First-principles data

We ran DFT-r2SCAN on Mg at the coincidence interface of Ir(111) with O-terminated α-quartz SiO2(0001) (most stable site, one solute atom per 0.83 nm², matched at 13:4 surface cells, rotated by 13.9°, SiO2 strained by -0.4% and -0.4%) (remark: an idealized interface, with no sites tried inside the SiO2; the partner has distorted; a lower, rearranged form isn't counted) and found that its distance between the magnesium solute and its closest oxygen neighbor is 1.92 Å, its distance between the magnesium solute and its closest silicon neighbor is 2.65 Å, its Bader charge of the Mg solute is 1.76 e and its Mg solute Voronoi volume is 13.0 Å^3.